Sr$_2$ZnNAs(100) surface (P2$_1$/m) (d$_{slab}$ = 19.5 Å) was studied in PBEsol+U, where its calculated min. direct gap equals 0.496 eV.